{"compound": "Sc3Ir2CoSn3", "space_group": "P-62m", "system": "neutral Sn-on-Ir antisite, 27-atom cell", "method": "DFT (PBEsol)", "DOS spin polarization near EF [%]": -3.28, "net μ_spin per cell [μB]": 0.675, "largest single-site spin moment (m_max) [μB]": 0.375}
{"compound": "YbNi4P2 (ytterbium nickel phosphide)", "space_group": "P4_2/mnm", "system": "(001) slab, t_film = 7.1 Å", "method": "r²SCAN+rVV10", "vacuum work function [eV]": 4.3}
{"compound": "NpPd2Ge2", "space_group": "I4/mmm", "method": "DFT (PBEsol)", "volume per atom [Å³/atom]": 18}
{"compound": "Ge9C", "space_group": "Imm2", "system": "(100) slab, t_film = 7.7 Å", "method": "vdW-DF2", "ionization potential [eV]": 4.8}
{"compound": "Zr2MoGe6 (zirconium molybdenum germanide)", "space_group": "C222", "method": "DFT (PBEsol)", "volume per atom [Å³/atom]": 17}
{"compound": "Ag2In3Sn3", "space_group": "C222", "method": "HSE06 hybrid DFT", "volume per atom [Å³/atom]": 24}
{"compound": "Hg3SeTe2", "space_group": "Imm2", "method": "DFT (PBEsol)", "volume per atom [Å³/atom]": 33}
{"compound": "intermetallic Au4CuGa", "space_group": "Cmmm", "system": "(100) slab, t_film = 8.3 Å", "method": "r²SCAN+rVV10", "average DOS within approximately ±0.2 eV of the Fermi level [states/eV per atom]": 0.271}